First-principles data

crystal & symmetry & case & functional & remark & result \\
\hline
SnBi & I$\bar{4}$m2, No. 119 & - & r²SCAN+rVV10 & - & volume per atom 30 A^3/atom \\
ThCo2Ga3 & P6/mmm & - & DFT (r2SCAN) & - & formation enthalpy -0.4 eV per atom \\
columbite-type nickel(II) metavanadate & - & - & r²SCAN+U & - & density 4.81 g/cm³; decomposition energy (negative if stable) 7 meV atom⁻¹ \\
Zr$_{5}$ZnSb$_{3}$ & P6$_{3}$/mcm, No. 193 & - & DFT (r2SCAN) & - & formation enthalpy -0.8 eV per atom \\
hexagonal La3AgSnS7 & P6_3 & - & the Bethe-Salpeter equation for an X-ray absorption spectrum (on r²SCAN's bands) & at one of S's 3 sites & X-ray absorption cross section at the first maximum of the sulfur K edge from the Bethe–Salpeter equation 0.20 Mb \\
PtGaGe & F$\bar{4}$3m, No. 216 & - & DFT (r2SCAN) & - & volume per atom 18 A^3/atom \\
zirconium dialuminide (ZrAl$_{2}$) & Cmmm, No. 65 & - & DFT (r2SCAN) & - & net magnetization 0.0 μB per atom \\
Cs$_{2}$Te$_{3}$ & Pnma, No. 62 & - & HSEsol & - & formation enthalpy -0.9 eV per atom \\
MnIn$_{2}$F$_{6}$ & Imma, No. 74 & - & r²SCAN+rVV10 with independent particles and HSE06's gap & - & V-number 24.1; variation of the optical absorption onset with polarisation 0.15 eV; IPA optical dielectric constant 2.48; absorption coefficient at 589 nm 0.00 per μm \\
Ti$_{5}$SiSb$_{2}$ & I4/mcm, No. 140 & (001) slab & DFT (r2SCAN) & - & γ$_{surf}$ 1.6 J/m² \\
Y$_{5}$Se$_{7}$ & C2/m, No. 12 & - & r²SCAN+rVV10 & - & rigidity modulus 35 GPa; modulus of elasticity 91 GPa \\
MoPt & P4/mmm & - & DFT (r2SCAN) & - & volume per atom 15 A^3/atom \\
V$_{2}$NiAs$_{3}$ & C2/m, No. 12 & - & DFT (r2SCAN) & - & largest local moment 1.45 μ_B; μ_0M_s 0.00 T; Fermi-level spin polarization magnitude 0.00 %; magnetic energy difference ΔE = E$_{other}$ − E$_{FM}$ (lowest-energy other order) -69 meV per magnetic atom \\
Ba2Ta5O9 & P4/mmm & - & r²SCAN, from the Fermi surface & - & mean plasma energy ħω_p 3.18 eV \\
C$_{2}$H$_{5}$N$_{3}$S$_{2}$ & P2$_{1}$/c, No. 14 & - & r²SCAN+rVV10 & - & bulk modulus 13 GPa \\
Sb$_{4}$Cl$_{13}$F$_{7}$ & P1, No. 1 & - & hybrid DFT (HSE06) & - & theoretical band gap 3.2 eV \\